Relaxed structures from a DFT study of interstitial H in amorphous In2O3 (in cells of 150 atoms)

They can include metastable forms and reference structures, such as a clean host or a free molecule. Learned potentials proposed many of the starting structures, and made any amorphous part.

A periodic cell (HIn60O90, charge -1), relaxed in r2SCAN:
151
Lattice="12.5495 0 0 0 12.5495 0 0 0 12.5495" pbc="T T T"
In 5.396 12.111 0.035
O 10.457 7.71 0.117
In 11.376 12.307 0.136
In 9.037 6.191 0.372
In 12.472 8.243 0.512
O 9.427 11.727 0.523
O 10.374 4.349 0.552
O 7.526 4.672 0.56
In 5.744 5.764 0.649
O 3.972 4.643 0.74
In 3.354 9.021 0.66
O 5.24 10.096 0.653
O 1.799 2.212 0.942
O 1.947 7.437 0.891
O 11.551 10.093 0.911
In 12.311 3.348 1.012
In 9.425 9.61 1
O 7.277 7.403 1.088
O 1.161 4.906 1.268
In 1.813 12.524 1.375
O 9.684 1.614 1.561
In 7.997 0.277 1.739
O 7.149 2.439 1.863
O 1.979 10.3 1.959
O 12.312 0.009 2.112
O 5.816 12.341 2.119
In 9.105 3.611 2.201
In 2.749 3.683 2.261
O 7.886 10.605 2.303
O 9.283 5.79 2.541
O 12.358 8.024 2.631
O 4.27 8.719 2.678
In 5.884 10.128 2.773
In 12.357 10.328 2.833
O 4.333 2.578 2.92
O 11.403 3.092 2.919
O 5.898 5.704 2.922
In 1.488 6.725 2.925
O 9.418 8.393 2.957
In 10.823 0.97 3.235
O 2.596 0.106 3.325
In 7.659 6.929 3.298
In 6.096 3.517 3.489
O 3.037 5.372 3.613
In 4.636 0.647 3.675
In 10.809 6.943 3.749
In 4.442 6.991 3.847
O 10.516 11.076 3.751
In 2.773 10.067 4.001
O 8.132 3.595 4.123
O 6.823 8.662 4.223
In 8.715 9.951 4.183
O 1.53 3.005 4.282
O 0.264 5.852 4.358
O 4.791 11.097 4.356
O 2.44 7.952 4.479
O 6.306 1.64 4.711
In 12.053 3.91 4.712
O 0.726 10.698 4.697
H 6.637 11.651 4.771
In 1.573 0.937 4.943
In 8.4 1.291 4.861
O 7.58 11.683 4.996
O 11.95 0.934 5.108
O 10.464 5.317 5.085
O 4.861 3.949 5.48
In 2.728 4.242 5.529
O 7.431 6.188 5.54
O 11.292 8.108 5.468
In 11.339 11.463 5.601
O 3.826 0.853 5.832
In 8.778 4.582 5.917
O 4.877 7.148 5.873
O 8.758 9.541 6.246
O 3.107 10.012 6.196
In 0.221 6.877 6.296
In 4.63 11.419 6.526
O 9.665 12.459 6.495
In 5.422 2.116 6.586
O 8.892 2.473 6.578
In 7.009 8.125 6.583
O 11.726 3.437 6.696
In 3.119 7.876 6.679
In 5.653 5.341 6.811
O 2.025 5.846 6.769
O 1.498 12.481 6.76
In 10.878 1.581 7.105
In 1.241 10.454 7.136
O 2.302 3.072 7.227
In 7.93 11.363 7.211
O 6.221 0.161 7.275
In 10.361 8.447 7.325
O 11.621 10.3 7.256
O 6.072 9.963 7.394
O 1.242 8.358 7.541
O 6.463 3.55 7.898
In 2.618 1.143 7.989
O 11.544 6.653 8.009
O 8.982 4.747 8.058
O 8.57 7.702 8.13
O 6.266 6.726 8.191
O 12.022 0.442 8.436
In 11.183 4.614 8.411
O 4.147 5.143 8.395
O 4.471 1.962 8.571
In 8.319 2.697 8.663
O 3.713 8.404 8.693
O 3.804 11.738 8.69
In 2.131 4.647 8.751
O 8.602 10.886 9.11
O 10.448 2.606 9.19
In 11.365 11.064 9.225
In 4.925 9.997 9.336
O 0.976 10.515 9.323
In 5.719 0.52 9.387
O 0.375 3.822 9.392
In 7.812 5.864 9.383
O 7.746 0.906 9.517
O 10.563 9.054 9.486
In 5.016 3.718 9.71
In 4.718 6.845 9.787
In 1.763 8.472 9.76
In 8.356 8.948 9.822
In 12.444 1.818 9.921
O 1.962 1.14 10.048
O 2.541 6.497 10.234
O 6.182 8.531 10.172
O 10.704 5.249 10.383
In 10.919 7.254 10.465
O 5.845 11.421 10.621
O 8.137 3.469 10.687
O 2.997 3.936 10.719
O 5.984 5.358 10.662
In 2.211 11.614 10.677
O 10.612 12.222 10.727
O 8.629 7.011 10.889
In 8.5 11.982 10.969
O 0.256 7.888 11.07
O 5.215 2.183 11.226
In 10.141 3.447 11.225
O 3.03 9.709 11.154
In 3.047 2.138 11.715
O 8.177 9.792 11.793
O 11.733 2.146 11.898
O 0.806 12.042 12.136
In 2.544 5.696 12.171
In 6.416 8.68 12.224
O 7.242 0.575 12.309
In 6.966 2.736 12.305
O 4.622 7.353 12.286
O 3.419 0.118 12.358

A periodic cell (HIn60O90, charge -1), relaxed in HSE06:
151
Lattice="12.5495 0 0 0 12.5495 0 0 0 12.5495" pbc="T T T"
In 5.378 12.107 0.045
O 10.433 7.698 0.114
In 11.365 12.199 0.148
In 9.002 6.191 0.369
O 7.47 4.709 0.515
In 12.443 8.216 0.517
O 9.406 11.709 0.522
O 10.343 4.345 0.553
O 3.957 4.673 0.748
In 5.723 5.79 0.704
In 3.333 9.017 0.703
O 5.222 10.1 0.682
O 1.808 2.228 0.934
O 1.924 7.434 0.907
O 11.528 10.061 0.942
In 12.302 3.358 0.997
In 9.392 9.59 1.012
O 7.271 7.425 1.091
O 1.153 4.897 1.254
In 1.787 0.008 1.402
O 9.665 1.605 1.591
In 7.99 0.283 1.718
O 7.159 2.472 1.84
O 1.976 10.311 1.999
O 5.83 12.361 2.118
O 12.281 12.532 2.115
In 9.105 3.605 2.206
In 2.751 3.686 2.25
O 7.879 10.604 2.319
O 9.245 5.79 2.527
O 12.335 7.998 2.627
O 4.277 8.708 2.703
In 5.884 10.13 2.788
O 4.34 2.599 2.916
O 11.432 3.082 2.907
O 5.884 5.716 2.938
In 1.458 6.708 2.932
In 12.359 10.314 2.853
O 9.407 8.384 2.966
In 10.825 0.978 3.249
O 2.58 0.187 3.319
In 7.646 6.935 3.296
In 6.102 3.511 3.483
O 3.006 5.358 3.606
In 4.629 0.662 3.659
In 10.79 6.94 3.76
In 4.398 6.968 3.847
O 10.537 11.033 3.79
In 2.767 10.026 4.01
O 8.116 3.608 4.119
O 6.846 8.667 4.238
In 8.726 9.951 4.184
O 1.522 3.011 4.321
O 4.762 11.107 4.321
O 0.245 5.855 4.376
O 2.418 7.928 4.472
O 6.316 1.639 4.696
In 12.049 3.913 4.705
O 0.74 10.676 4.704
In 8.418 1.323 4.85
H 6.689 11.708 4.767
In 1.579 0.951 4.967
O 10.433 5.285 5.028
O 7.624 11.7 4.996
O 11.969 0.916 5.12
O 4.856 3.944 5.487
In 2.732 4.226 5.543
O 7.433 6.183 5.546
O 11.283 8.082 5.481
In 11.353 11.468 5.619
O 3.855 0.854 5.815
In 8.776 4.575 5.915
O 4.843 7.117 5.852
O 8.777 9.549 6.246
O 3.127 9.985 6.177
In 0.239 6.892 6.3
In 4.642 11.423 6.483
In 5.441 2.11 6.575
O 8.89 2.471 6.585
In 7.029 8.125 6.557
O 9.714 12.436 6.577
O 11.7 3.441 6.678
In 3.131 7.868 6.697
In 5.65 5.34 6.8
O 2.022 5.828 6.768
O 1.532 12.476 6.769
In 10.882 1.586 7.128
In 1.284 10.447 7.125
O 6.254 0.153 7.244
O 2.348 3.04 7.242
In 7.955 11.36 7.197
In 10.366 8.453 7.328
O 6.07 9.947 7.321
O 11.672 10.301 7.262
O 1.27 8.355 7.551
O 6.468 3.552 7.874
In 2.67 1.11 8.002
O 11.536 6.656 7.978
O 8.977 4.76 8.057
O 6.247 6.762 8.141
O 8.565 7.722 8.124
In 11.187 4.626 8.396
O 4.151 5.144 8.392
O 12.04 0.472 8.477
O 4.517 1.939 8.58
O 3.862 11.714 8.578
In 8.324 2.714 8.671
In 2.156 4.626 8.735
O 3.718 8.423 8.716
O 10.457 2.63 9.171
In 5.002 9.994 9.24
O 8.361 10.868 9.153
In 11.469 11.064 9.226
In 5.761 0.48 9.341
O 0.393 3.836 9.338
In 7.791 5.909 9.326
O 1.033 10.528 9.324
O 7.755 0.926 9.53
O 10.54 9.085 9.465
In 5.022 3.712 9.7
In 4.719 6.844 9.768
In 1.783 8.481 9.8
In 8.348 8.937 9.841
In 12.494 1.868 9.911
O 1.997 1.111 10.057
O 6.167 8.525 10.181
O 2.562 6.514 10.263
O 10.78 5.266 10.375
In 10.903 7.274 10.46
O 6.007 5.368 10.568
O 5.718 11.43 10.622
O 8.17 3.435 10.707
O 2.994 3.93 10.71
In 2.208 11.605 10.748
O 10.603 12.101 10.737
O 8.655 6.99 10.851
In 8.501 11.978 10.967
O 0.225 7.928 11.066
In 10.163 3.488 11.203
O 2.934 9.7 11.247
O 5.211 2.236 11.257
In 3.066 2.142 11.717
O 8.154 9.764 11.816
O 11.756 2.213 11.854
In 2.541 5.701 12.178
In 6.378 8.692 12.232
O 0.791 12.062 12.167
O 7.223 0.556 12.296
In 6.973 2.745 12.296
O 4.627 7.36 12.329
O 3.407 0.13 12.389
